Calculated properties

chromium tetraboride (CrB₄) (No. 71), (110) surface, spin polarisation off by r2SCAN => surface energy σ 2.44 J/m2
Mg4 N12 P6 Te1 (No. 217), (321) surface by r2SCAN (remark: may be polar) => surface energy σ 2.06 J/m2
Ag3 Au3 Ge4 P12 Si6 (No. 160), (40-41) surface by r2SCAN (remark: may be polar) => surface energy σ 1.00 J/m2
CuC₂H₆SeCl (No. 14), (110) surface by r²SCAN+rVV10 (remark: perhaps lowered by a distortion) => surface energy σ 0.23 J/m2
Ba2 Bi1 Cd1 O6 (No. 148), (01-15) surface by r2SCAN => surface energy σ 0.50 J/m2
Cl1 Cu2 S1 (No. 164), (0001) surface by r2SCAN => surface energy σ 0.03 J/m2
F4 Ga2 O1 (No. 2), (011) surface by r²SCAN+rVV10 => surface energy σ 0.71 J/m2
ordered K₀.₅Li₀.₅O (No. 194), (10-11) surface, alternative slab cut by r2SCAN (remark: may be polar) => surface energy σ 0.45 J/m2
Fe2CoPt (P4/mmm), (103) surface by r2SCAN => surface energy σ 2.25 J/m2
MoSi2-type OsAl₂, (105) surface by r2SCAN => surface energy σ 2.31 J/m2
Hf1 Ru2 Te2 Zr1 (No. 115), (101) surface by r2SCAN (remark: may be polar) => surface energy σ 1.59 J/m2
molybdenum(III) iodide (MoI₃) (No. 59), (021) surface by r²SCAN+rVV10 => surface energy σ 0.15 J/m2